DFT results

| Crystal | Space group | System | Functional | Remark | Result |
|---|---|---|---|---|---|
| Z-phase NbCrN | - | In dopant on a Cr site, substituted fraction x = 1/8 | r²SCAN+rVV10 | - | density of states within about 0.4 eV of the Fermi level 0.426 states/eV per atom |
| HoBi₂O₄Cl | P4/mmm | Ca dopant on a Ho site, substituted fraction x = 1/4 | DFT-HSE06 | doubtful | calculated widest gap near the Fermi level 2.323 eV; net spin moment of the cell 11.5 μB; largest spin moment on one atom 3.931 μB |
| Rh₃Pt₇ | C2/m | - | DFT-r2SCAN | - | shortest distance between two atoms 2.723 Å |
| Bi₂Pd | Fm3̄m | Mg dopant on a Bi site, substituted fraction x = 1/16 | r²SCAN+SOC | - | density of states within about 0.4 eV of the Fermi level 0.420 states/eV per atom |
| kotulskite (PdTe) | P63/mmc | - | WC | - | density of states within about 0.4 eV of the Fermi level 0.509 states/eV per atom |
| ZnAlSiN₃ | P1 | B dopant on an Al site, substituted fraction x = 1/6 | DFT-HSE06 | - | calculated widest gap near the Fermi level 4.930 eV; calculated gap between filled and empty levels 4.930 eV |
| Cd₂HgSSeTe | C2 | - | DFT-r2SCAN | - | formation energy -0.5 eV per atom |
| inverse perovskite Ti₃InN | - | Bi dopant on an In site, substituted fraction x = 1/8 | TM | doubtful: the moment doesn't fit the electron count, so bands are partly filled on this k-mesh | net spin moment of the cell 4.15 μB; largest spin moment on one atom 0.353 μB |
| cubic zinc peroxide | - | As dopant on a Zn site, substituted fraction x = 1/16 | TASK | - | net spin moment of the cell 0.994 μB; largest spin moment on one atom 0.066 μB |
| FeNiZn2 | P4/mmm | (110) surface, 3.7 Å film | DFT-PBEsol | - | density of states within about 0.2 eV of the Fermi level 0.581 states/eV per atom; largest spin moment on one atom 2.393 μB |
| LaAuCu₄ | F4̄3m | Ag dopant on an Au site, substituted fraction x = 1/4 | DFT (LDA) | - | density of states within about 0.4 eV of the Fermi level 0.467 states/eV per atom |
| hcp iron | P6₃/mmc | substitutional Nb dopant, substituted fraction x = 1/36 | DFT-r2SCAN | - | density of states within about 0.4 eV of the Fermi level 0.977 states/eV per atom; spin polarisation near the Fermi level -68.08 %; net spin moment of the cell 94.66 μB; largest spin moment on one atom 2.901 μB |
| AgPb2ClBr4 | C2/m | (100) surface, 17.8 Å film | DFT-HSE06 | - | calculated band gap 3.0 eV |
| Sb2S3 | P21/m | sheet, 3 layers | HSE06+D3(BJ) | - | ionization potential 5.4 eV |
| Pb₃S₂Se | P2₁/m | (010) facet, 4.2 Å thick | PET-MAD-S 1.6 (machine-learned potential) | - | surface energy 0.2 J/m² |
| Ti₆MoWFe₄ | I4/mmm | - | mBEEF | - | density of states within about 0.4 eV of the Fermi level 0.619 states/eV per atom |